DFT results

| Crystal | Symmetry | Case | Method | Remark | Result |
|---|---|---|---|---|---|
| SrBiBS$_{4}$ | P$\bar{1}$ | S$_{\mathrm{Bi}}$[0], 28-atom simulation cell | vdW-DF-cx | - | M$_{tot}$ per cell 1 μB; maximum local spin moment 0.346 μB |
| Cd$_{6}$S$_{5}$Se | Cm | V$_{\mathrm{Cd}}$[0] (site 3 of 6), 36-atom simulation cell | WC | doubtful: the moment doesn't fit the electron count, so bands are partly filled on this k-mesh | M$_{tot}$ per cell 0.888 μB; maximum local spin moment 0.101 μB |
| Rb$_{2}$CrH$_{5}$ | P4/mmm | V$_{\mathrm{H}}$[0] (2-fold site), 32-atom simulation cell | TM | not the ground state | M$_{tot}$ per cell 13 μB; maximum local spin moment 3.204 μB |
| Zn2SiO5 | Imm2 | B substituting for Si, 1 in 4 | r2SCAN+D4 | - | M$_{tot}$ per cell 1 μB; maximum local spin moment 0.172 μB |
| Li2VGeO5 | P4/nmm | Mg substituting for Li, 25% Mg | r2SCAN+SOC | - | M$_{tot}$ per cell 2.999 μB; maximum local spin moment 1.444 μB; maximum absolute site-resolved orbital moment m$_{orb}$ 0.025 μB |
| Y2ScAlN4 | I-4 | Ge substituting for Al, 1 in 4 | r2SCAN | doubtful: the moment doesn't fit the electron count, so bands are partly filled on this k-mesh | M$_{tot}$ per cell 0.671 μB; maximum local spin moment 0.030 μB |
| CaB$_{2}$N$_{4}$H$_{16}$ | C2/m | N$_{\mathrm{i}}$[0], 69-atom simulation cell | r2SCAN+D3(BJ) | - | M$_{tot}$ per cell 1 μB; maximum local spin moment 0.108 μB |
| ordered In$_{0.5}$Ga$_{0.5}$Se$_{0.5}$Te$_{0.5}$ | P6$_{3}$mc | Zn$_{\mathrm{In}}$, 1/8 substitution | LDA+U | doubtful | M$_{tot}$ per cell 0.407 μB; maximum local spin moment 0.021 μB |